DFT results

We ran r²SCAN+rVV10 on C2H5N3S2 [P21/c, monoclinic] and found that its theoretical energy band gap is 2.76 eV.
When K4Ti2(O2)2F8·H2O [C2/c, monoclinic] is calculated with HSE06, the theoretical energy band gap is 4.67 eV.
When ZrSi2-type HfGe2 is calculated with r²SCAN+rVV10, the theoretical energy band gap is 0.00 eV. In the lab, it shows a band gap of 0 eV (a metal, no gap).
We ran HSE06 on Cd2SeS [P-4m2] and found that its theoretical energy band gap is 1.71 eV.